Computed values

formula	system	method	remark	result
free-standing rock-salt (Fm-3m) ZnO(110) slab with 10 cation layers	cell: 2×2, cell area: 51 Å², HF uptake: 3 per face per cell	r²SCAN+rVV10	not checked against measurements	mean bond length of F bound to 2 cations (at the surface) 1.97 Å; mean Bader charge of F bound to 2 cations (at the surface) -0.77 e; mean bond length of F bound to 4 cations (at the surface) 2.15 Å; mean Bader charge of F bound to 4 cations (at the surface) -0.79 e; mean bond length of O bound to 4 cations (at the surface) 1.97 Å; mean Bader charge of O bound to 4 cations (at the surface) -1.26 e
a free-standing (112) film of 8 cation layers cut from tetragonal (P42/nmc) HfO2	indexed on a 3.6 × 3.6 × 5.2 Å cell, with 3 × (O replaced by 2 F) on each face per 36 Å² cell	r²SCAN+rVV10	not checked against measurements; it may have no barrier to the lower form; only metastable	mean bond length of F bound to 2 cations (inside the film) 2.18 Å; mean Bader charge of F bound to 2 cations (inside the film) -0.80 e